crystal & system & method & remark & core-level Mo 3d5/2 binding energy (from the Fermi level, calibrated to one measured line) [eV] & core-level Mo 3d5/2 binding-energy shift (relative to the substrate's own line) [eV] & initial-state part of the Mo 3d5/2 shift (relative to the substrate's own line) [eV] & final-state (screening) part of the Mo 3d5/2 shift (relative to the substrate's own line) [eV] \\
\hline
bare Mo(110) & surface Mo atom (bonded to 10 Mo, and to O of the adsorbate; 0.1 Å above the adsorbate-free surface's top heavy atom; one of 2 alike) beside intact adsorbed BuPO3H2, coverage 0.65 per nm² & r²SCAN ΔSCF on r²SCAN+rVV10 geometries & its lab check passed, but had no case like this & 227.77 & -0.13 & 0.03 & -0.16 \\